CoPt2Ni (Pmmm), (110) face, film thickness 4.3 Å; PBEsol; average nearest-neighbour interatomic distance 2.531 angstrom; vertical distance between the film's topmost and bottommost nuclei 2.163 angstrom; minimum distance between any two atoms 2.486 angstrom
TaNbC2 (R-3m), (11-20) face, film thickness 7.8 Å; LDA; average nearest-neighbour interatomic distance 2.128 angstrom; vertical distance between the film's topmost and bottommost nuclei 6.254 angstrom; minimum distance between any two atoms 2.059 angstrom